| Crystal | Space group | System | experiment | Functional | Result |
|---|---|---|---|---|---|
| C₁₀H₉N₃ | #2 | - | - | r²SCAN+rVV10 | computed smallest direct gap 2.841 eV |
| SnCa₆Sr₆Si₅ | #174 | biaxial ε∥ = -0.75%, (0001) plane | - | PBE0 | computed smallest direct gap 1.054 eV |
| monoclinic benzene (C6H6) | P21/c | at 0.5 GPa | - | DD-r²SCANH | computed smallest direct gap 7.022 eV |
| SnSrCs₂GeSe₄ | #8 | - | - | DFT-r2SCAN | computed smallest direct gap 1.310 eV |
| Pb2Hg3ZnS6 | P3m1 | - | - | B1WC | computed smallest direct gap 1.472 eV |
| wurtzite ZnO | - | [11-20]–[1-100] shear strain: +0.75% | unstrained ZnO (wurtzite, P63mc): band gap 3.4 eV (300 K) | DFT-r2SCAN | computed smallest direct gap 1.214 eV |
| ZrBaGeO₅ | #15 | - | - | N12-SX | computed smallest direct gap 5.558 eV; median energy of the optical transitions 11.36 eV |
| NbAlSr₂O₆ | #123 | -1% strain applied along the [001] axis | - | HSE12 | computed smallest direct gap 2.876 eV |
| HgCu₂SiS₂TeSe | #1 | - | - | r²SCANh | computed smallest direct gap 1.054 eV |
| AuAl3In2Se8 | P-4 | on the lattice of AgAl3In2Se8 | - | evGW0@r²SCAN | computed smallest direct gap 1.819 eV; median energy of the optical transitions 6.267 eV |
| Cs₂GeClBr₃ | #71 | biaxial ε∥ = -2%, (001) plane | - | vdW-DF-C09 | computed smallest direct gap 1.256 eV |
| Sn2BiNbO6 | R3 | +4.5% uniaxial strain along [11-20], other dimensions held | - | evGW@r²SCAN | computed smallest direct gap 4.258 eV |